compound  system  method  remark  C_Q (e²qQ/h) of ¹⁷O [MHz]  asymmetry parameter of the nuclear quadrupole interaction
amorphous In-Ga oxide (In:Ga = 2:1)  O atom (bonded to 2 In and 1 Ga at 1.85 to 2.16 Å), defect-free, quenched sample 7  r2SCAN  such values missed their lab check; a learned potential made the glass  5.08  0.34